At the MS2 level, CoPd5Si2Ge (space group Amm2) shows a density of states within about 0.2 eV of the Fermi level of 0.434 states/eV per atom.

At the PBEsol level, L12 SnPt3 (space group Pm-3m) shows a density of states within about 0.2 eV of the Fermi level of 0.300 states/eV per atom and a mean Fermi velocity of 3.087 10⁵ m/s.

At the r²SCAN level, NiAs-type PbPt shows a density of states within about 0.2 eV of the Fermi level of 0.462 states/eV per atom and a mean Fermi velocity of 8.383 10⁵ m/s.

According to SCAN, Bi2YGa (space group P3m1) (remark: doubtful) has a density of states within about 0.2 eV of the Fermi level of 0.067 states/eV per atom.

According to PBEsol, ZrNiCu (space group P-62m) has a density of states within about 0.2 eV of the Fermi level of 0.753 states/eV per atom.

At the r2SCAN+SOC level, TiGe (space group I-4m2) shows a density of states within about 0.2 eV of the Fermi level of 0.298 states/eV per atom.

At the LDA level, WCoGe2Si2 (space group P4/mmm) (on the lattice of WMoGe2Si2) shows a density of states within about 0.2 eV of the Fermi level of 0.411 states/eV per atom.

At the PBE level, AlCuAg (space group I4mm) (at 16 GPa) shows a density of states within about 0.2 eV of the Fermi level of 0.210 states/eV per atom and a mean Fermi velocity of 10.97 10⁵ m/s.

At the LDA level, ReVS4 (space group P-6m2) ((0001) biaxial strain, ε = +1.5%) shows a density of states within about 0.2 eV of the Fermi level of 0.881 states/eV per atom.

At the PBEsol level, NdS (space group Fm-3m) ((001) biaxial strain, ε = +1%) shows a density of states within about 0.2 eV of the Fermi level of 7.284 states/eV per atom, a mean Fermi velocity of 0.372 10⁵ m/s, a spin polarisation near the Fermi level of 96.26 % and a largest spin moment on one atom of 3.446 μB.

At the WC level, Ag6ZnSi (space group Pmm2) (+2.25% biaxial strain in the (001) plane, other dimensions held) shows a density of states within about 0.2 eV of the Fermi level of 0.248 states/eV per atom, an energy relative to the unstrained cell of 12.75 meV/atom and a mean in-plane stress, positive in tension of 5.046 GPa.

According to PBE+D3(BJ), HgCaCl3 (space group R3c) has a density of states within about 0.2 eV of the Fermi level of 0.522 states/eV per atom.